Simulation summary

tetragonal Ga2 Mo1 Nb2 in P4/mbm, No. 127 | PBEsol | formation enthalpy -0.29 eV/atom
tetragonal Co4 Pb1 Sc5 in P4/mmm, No. 123 | vdW-DF-cx (remark: doubtful: it includes the strain energy of another functional's geometry) | formation enthalpy -0.38 eV/atom
Y3Te2Se2 in C2/m | PBEsol | formation enthalpy -1.69 eV/atom
Ta4OsFe3 in P4/mmm | r2SCAN | formation enthalpy -0.17 eV/atom
orthorhombic Ba1 Ca2 Ga4 in Immm, No. 71 | SevenNet-0 (machine-learned potential) | formation enthalpy -0.48 eV/atom
trigonal Al2 Mg1 O6 Ti1 in P-3m1, No. 164 | vdW-DF-C09 (remark: doubtful: it includes the strain energy of another functional's geometry) | formation enthalpy -3.13 eV/atom
orthorhombic Ti3Sn | HSE06 (remark: doubtful: it includes the strain energy of another functional's geometry) | formation enthalpy -0.31 eV/atom
triclinic C16H16N2O4 in P-1, No. 2 | LDA (remark: doubtful: it includes the strain energy of another functional's geometry) | formation enthalpy -0.29 eV/atom